First-principles data

Formula  Space group  Method  Width of hyperbolic range [eV]  Mean interband ε2 from 800 to 2500 nm
La3Mg2In  P4/mmm  r2SCAN  0.00  32
CaGaBi2  P4/mmm  r²SCAN+rVV10  0.00  47
Y6Cu2Al  Immm  r2SCAN  0.00  40
MgAuZn  I4mm  r2SCAN  0.00  23
Sc4PSe3  I4/mmm  r2SCAN  0.05  16
AgIn4Bi  C2/m  r2SCAN  0.00  81
Mg4InSn5  P4/mmm  r2SCAN  0.00  51
Ni2IrAu  P4/mmm  r2SCAN  0.00  72
Zr2Co  C2/m  r2SCAN  0.00  46
NaCd6F12  R-3  r2SCAN  0.00  1.4
Fe4Co3  R-3m  r2SCAN  0.00  26
AgGaAl  C2/m  r2SCAN  0.00  53
LaCo2Si  P63/mmc  r2SCAN  0.00  28
MnFe  P-3m1  r2SCAN  0.00  47
Ca2Ir2InGe3  Cm  r2SCAN  0.00  30
YSc2S2  R-3m  r2SCAN  0.00  32
NiRhAl2  P4/mmm  r2SCAN  0.00  28
BaLa5Ag6  Cmmm  r2SCAN  0.00  21
Pd8Bi2P  Immm  r2SCAN  0.00  35
Y2Pt2Al  Immm  r2SCAN  0.00  31
SrNi2AsP  I4mm  r2SCAN  0.00  24
CaAu4Zn2Sn  R-3m  r2SCAN  0.00  45
Sc2MgPt2  Immm  r2SCAN  0.00  25
Rh5Sn2Ge  Pbam  r2SCAN  0.00  41